{"compound": "amorphous Ga-Zn mixed oxide with a molar Ga-to-Zn ratio of 1:2", "system": "Zn atom (bonded to 4 O at 1.85 to 2.27 Å), defect-free, melt-quenched sample 1", "method": "LAK on r2SCAN geometries", "remark": "such values missed their lab check; a learned potential made the glass", "quadrupole coupling C_Q of ⁶⁷Zn [MHz]": -35.2}
{"compound": "amorphous 1:2:1 indium-gallium-zinc oxide", "system": "Zn atom (bonded to 5 O; 3.62 Å from the defect) at an O vacancy holding one H (charge +1; as H on metal; the missing O was bonded to 2 In and 1 Ga; nearest metals In at 2.0 Å, In at 2.1 Å, Ga at 3.0 Å, In at 3.3 Å and Zn at 3.3 Å)", "method": "DFT-r2SCAN", "remark": "such values missed their lab check; a learned potential made the glass", "quadrupole coupling C_Q of ⁶⁷Zn [MHz]": -26.1, "field-gradient asymmetry η": 0.28}
{"compound": "amorphous Ga-Zn oxide (Ga:Zn = 1:5)", "system": "Zn atom (bonded to 4 O; 3.52 Å from the defect) at interstitial H (charge -1; as H on metal; nearest metals Zn at 1.7 Å, Zn at 2.0 Å, Zn at 2.2 Å, Zn at 3.0 Å and Ga at 3.2 Å)", "method": "LAK on r2SCAN geometries", "remark": "such values missed their lab check; a learned potential made the glass; usually not the lowest form at this charge", "quadrupole coupling C_Q of ⁶⁷Zn [MHz]": -11.7}
{"compound": "low-density a-InGaZnO₄ model with ρ = 5.24 g·cm⁻³", "system": "Zn atom (neighbours O at 1.94, 1.95, 1.98 and 2.17 Å; nearest metal In at 3.10 Å; 2.6 Å from the defect) at interstitial H (charge +1; as a hydroxyl; nearest metals Ga at 2.5 Å, Ga at 2.6 Å, Zn at 2.6 Å, In at 2.7 Å and Ga at 2.9 Å)", "method": "HSE06 on r2SCAN geometries", "remark": "such values missed their lab check; a learned potential made the glass", "quadrupole coupling C_Q of ⁶⁷Zn [MHz]": 20.2, "field-gradient asymmetry η": 0.44}
{"compound": "amorphous In-Zn oxide (In:Zn = 1:3)", "system": "Zn atom (bonded to 3 O and 1 H; to 5 O without the defect; 1.74 Å from the defect) at an O vacancy holding one H (charge -1; as H on metal; the missing O was bonded to 1 In and 3 Zn; nearest metals Zn at 1.5 Å, Zn at 2.0 Å, Zn at 2.1 Å, In at 2.1 Å and In at 3.5 Å)", "method": "LAK on r2SCAN geometries", "remark": "such values missed their lab check; a learned potential made the glass; it may ionize in a larger cell; metals trap two of the electrons, and in HSE06 such forms are almost never as stable as charge +1", "quadrupole coupling C_Q of ⁶⁷Zn [MHz]": -15.7}
{"compound": "amorphous In-Zn oxide (In:Zn = 1:5)", "system": "Zn atom (bonded to 4 O; 3.80 Å from the defect) at an O vacancy holding one H (charge +1; as H on metal; the missing O was bonded to 4 Zn; nearest metals Zn at 2.0 Å, Zn at 2.1 Å, Zn at 2.2 Å, Zn at 2.6 Å and Zn at 3.6 Å)", "method": "DFT-r2SCAN", "remark": "such values missed their lab check; a learned potential made the glass; includes a lasting rearrangement of the glass", "quadrupole coupling C_Q of ⁶⁷Zn [MHz]": 15.5, "field-gradient asymmetry η": 0.87}
{"compound": "amorphous Ga-Zn oxide (Ga:Zn = 1:1)", "system": "Zn atom (bonded to 5 O; 2.91 Å from the defect) at an O vacancy holding one H (charge +1; as H on metal; the missing O was bonded to 2 Ga and 2 Zn; nearest metals Zn at 1.6 Å, Zn at 1.9 Å, Ga at 3.1 Å, Zn at 3.1 Å and Ga at 3.2 Å)", "method": "HSE06 on r2SCAN geometries", "remark": "such values missed their lab check; a learned potential made the glass; includes a lasting rearrangement of the glass", "quadrupole coupling C_Q of ⁶⁷Zn [MHz]": -17.0}
{"compound": "amorphous In-Ga-Zn oxide (In:Ga:Zn = 1:3:2)", "system": "Zn atom (bonded to 4 O at 1.93 to 2.03 Å), defect-free, quenched sample 5", "method": "r2SCAN with semicore states", "remark": "such values missed their lab check; a learned potential made the glass", "quadrupole coupling C_Q of ⁶⁷Zn [MHz]": 18.8}
{"compound": "amorphous 1:1:4 indium-gallium-zinc oxide", "system": "Zn atom (bonded to 4 O; 3.84 Å from the defect) at an O vacancy (charge +2; the missing O was bonded to 1 In and 3 Zn; nearest metals In at 2.0 Å, Zn at 2.4 Å, Zn at 2.4 Å, Zn at 2.5 Å and Zn at 3.1 Å)", "method": "DFT-r2SCAN", "remark": "such values missed their lab check; a learned potential made the glass", "quadrupole coupling C_Q of ⁶⁷Zn [MHz]": 16.4, "field-gradient asymmetry η": 0.04}
{"compound": "amorphous 4:2:3 indium-gallium-zinc oxide", "system": "Zn atom (with a share of the trapped electrons; neighbours O at 1.98, 2.04 and 2.06 Å; nearest metal In at 2.61 Å; 3.67 Å from the defect) at an O vacancy holding one H (charge -1; as H on metal; the missing O was bonded to 3 In and 1 Zn; nearest metals In at 2.2 Å, In at 2.2 Å, Zn at 2.3 Å, In at 2.3 Å and Ga at 3.2 Å)", "method": "LAK on r2SCAN geometries", "remark": "such values missed their lab check; a learned potential made the glass; it may ionize in a larger cell; metals trap two of the electrons, and in HSE06 such forms are almost never as stable as charge +1", "quadrupole coupling C_Q of ⁶⁷Zn [MHz]": 14.6, "field-gradient asymmetry η": 0.55}
{"compound": "amorphous 2:1:2 indium-gallium-zinc oxide", "system": "Zn atom (bonded to 4 O; 3.10 Å from the defect) at an O vacancy (charge +2; the missing O was bonded to 2 In and 1 Zn; nearest metals In at 2.3 Å, In at 2.4 Å, Zn at 2.8 Å, In at 2.8 Å and In at 3.1 Å)", "method": "DFT-r2SCAN", "remark": "such values missed their lab check; a learned potential made the glass", "quadrupole coupling C_Q of ⁶⁷Zn [MHz]": 28.8, "field-gradient asymmetry η": 0.21}
{"compound": "amorphous 3:1:2 indium-gallium-zinc oxide", "system": "Zn atom (bonded to 5 O; 3.87 Å from the defect) at interstitial H (charge -1; as a hydroxyl; nearest metals In at 2.6 Å, In at 2.6 Å, Ga at 2.7 Å, Zn at 2.8 Å and In at 3.1 Å)", "method": "HSE06 on r2SCAN geometries", "remark": "such values missed their lab check; a learned potential made the glass; it may ionize in a larger cell; metals trap two of the electrons, and in HSE06 such forms are almost never as stable as charge +1", "quadrupole coupling C_Q of ⁶⁷Zn [MHz]": 26.8}
{"compound": "amorphous In-Ga-Zn oxide (In:Ga:Zn = 1:3:6)", "system": "Zn atom (with a share of the trapped electrons; neighbours O at 1.89 and 1.97 Å; nearest metal Ga at 2.37 Å; 2.52 Å from the defect) at an O vacancy holding one H (charge -1; as H on metal; the missing O was bonded to 2 Ga and 1 Zn; nearest metals Ga at 1.8 Å, Zn at 2.0 Å, Ga at 2.4 Å, Zn at 2.5 Å and Zn at 3.1 Å)", "method": "HSE06 on r2SCAN geometries", "remark": "such values missed their lab check; a learned potential made the glass; it may ionize in a larger cell; metals trap two of the electrons, and in HSE06 such forms are almost never as stable as charge +1", "quadrupole coupling C_Q of ⁶⁷Zn [MHz]": 50.9, "field-gradient asymmetry η": 0.43}
{"compound": "amorphous In-Zn mixed oxide with a molar In-to-Zn ratio of 1:2", "system": "Zn atom (bonded to 4 O; 2.23 Å from the defect) at an O vacancy (charge +2; the missing O was bonded to 1 In and 3 Zn; nearest metals Zn at 2.0 Å, Zn at 2.2 Å, In at 2.4 Å, Zn at 2.7 Å and Zn at 3.3 Å)", "method": "HSE06 on r2SCAN geometries", "remark": "such values missed their lab check; a learned potential made the glass; includes a lasting rearrangement of the glass", "quadrupole coupling C_Q of ⁶⁷Zn [MHz]": 30.4}
{"compound": "amorphous In-Zn mixed oxide with a molar In-to-Zn ratio of 2:1", "system": "Zn atom (bonded to 4 O; 3.37 Å from the defect) at interstitial H (charge +1; as a hydroxyl; nearest metals Zn at 2.4 Å, In at 2.7 Å, In at 2.7 Å, Zn at 2.8 Å and In at 2.9 Å)", "method": "LAK on r2SCAN geometries", "remark": "such values missed their lab check; a learned potential made the glass; includes a lasting rearrangement of the glass; the sign means little, as η is near 1", "quadrupole coupling C_Q of ⁶⁷Zn [MHz]": 20.9}
{"compound": "amorphous 1:1:2 indium-gallium-zinc oxide", "system": "Zn atom (bonded to 4 O; 2.91 Å from the defect) at interstitial H (charge -1; as H on metal; nearest metals Zn at 1.7 Å, Ga at 1.7 Å, Zn at 2.9 Å, Zn at 3.0 Å and In at 3.3 Å)", "method": "HSE06 on r2SCAN geometries", "remark": "such values missed their lab check; a learned potential made the glass; usually not the lowest form at this charge; includes a lasting rearrangement of the glass; the sign means little, as η is near 1", "quadrupole coupling C_Q of ⁶⁷Zn [MHz]": 21.8}
{"compound": "amorphous In-Zn mixed oxide with a molar In-to-Zn ratio of 1:1", "system": "Zn atom (bonded to 4 O; 2.60 Å from the defect) at interstitial H (charge -1; as a hydroxyl; nearest metals In at 2.6 Å, Zn at 2.6 Å, In at 2.6 Å, Zn at 2.7 Å and In at 2.9 Å)", "method": "HSE06 on r2SCAN geometries", "remark": "such values missed their lab check; a learned potential made the glass; it may ionize in a larger cell; metals trap two of the electrons, and in HSE06 such forms are almost never as stable as charge +1", "quadrupole coupling C_Q of ⁶⁷Zn [MHz]": 14.6}
{"compound": "amorphous 2:1:1 indium-gallium-zinc oxide", "system": "Zn atom (bonded to 4 O; 2.61 Å from the defect) at interstitial H (charge -1; as a hydroxyl; nearest metals In at 2.6 Å, Zn at 2.6 Å, In at 2.6 Å, In at 2.6 Å and Zn at 2.7 Å)", "method": "LAK on r2SCAN geometries", "remark": "such values missed their lab check; a learned potential made the glass; it may ionize in a larger cell; metals trap two of the electrons, and in HSE06 such forms are almost never as stable as charge +1", "quadrupole coupling C_Q of ⁶⁷Zn [MHz]": 34.0}